formula  case  method  remark  electric quadrupole coupling constant C_Q of the O-17 nucleus [MHz]
low-density a-InGaZnO4 model with ρ = 5.24 g·cm⁻³  O atom (bonded to 1 Ga and 3 Zn; 3.61 Å from the defect) at interstitial H (charge -1; as H on metal; nearest metals Ga at 1.6 Å, Zn at 3.1 Å, Zn at 3.2 Å, Ga at 3.2 Å and Zn at 3.3 Å)  LAK on r2SCAN geometries  such values missed their lab check; a learned potential made the glass; usually not the lowest form at this charge  2.01